Calculated properties

Task: estimate the r2SCAN meta-GGA result for a dilute Re solute in FeCo2B (Pnma).
Answer: rhenium heat of solution 0.15 eV, Re solution enthalpy at saturation 0.39 eV and Re solute misfit volume ΔV 3.8 Å³

Task: estimate the r2SCAN meta-GGA result for a dilute Re dopant in Hf3TiN4 (R-3m).
Answer: rhenium heat of solution 2.46 eV, Re solution enthalpy at saturation 2.49 eV and Re solute misfit volume ΔV -2.8 Å³

Task: estimate the r2SCAN meta-GGA result for a dilute Re dopant in Nb5N6 (P6_3/mcm).
Answer: rhenium heat of solution 1.01 eV, Re solution enthalpy at saturation 1.01 eV and Re solute misfit volume ΔV -0.7 Å³

Task: estimate the r2SCAN meta-GGA result for a dilute Re dopant in V2B3 (Cmcm).
Answer: rhenium heat of solution -0.45 eV, Re solution enthalpy at saturation 0.13 eV and Re solute misfit volume ΔV 1.8 Å³

Task: estimate the r2SCAN meta-GGA result for a dilute Re solute in MnFe2Ge3 (Cmmm).
Answer: rhenium heat of solution 0.28 eV, Re solution enthalpy at saturation 0.28 eV and Re solute misfit volume ΔV 7.4 Å³